Mg3Tl2Se4 [Ibam] by HSE06 hybrid DFT -> calculated band gap 2.7 eV
Fe2ScB2 [I4/mmm] by DFT (PBE) -> calculated band gap 0.0 eV
Ni4CuO5 [I4/m] by r2SCAN meta-GGA -> calculated band gap 0.6 eV
Mg3TeS2 [Cc] by r2SCAN+rVV10 -> calculated band gap 3.1 eV
BiCsSe2 [R-3m] by HSE06 hybrid DFT -> calculated band gap 1.6 eV
W2CoOsB2 [Pmc21] by r2SCAN meta-GGA -> calculated band gap 0.0 eV
Ag2BaZrS4 [I-42m] by r2SCAN+rVV10 -> calculated band gap 1.2 eV
Al3Cu2Co4Hf3 [P3m1] by r2SCAN meta-GGA -> calculated band gap 0.0 eV